[HSEsol] Ca2MnO3 (Immm): largest on-site spin moment = 2.844 Bohr magnetons
[CHGNet 0.3.0+D3(BJ) (machine-learned potential)] BiSbGeO5 (Cm), ε_[001] = +1.6%, uniaxial: cell volume per atom = 14 Å³/atom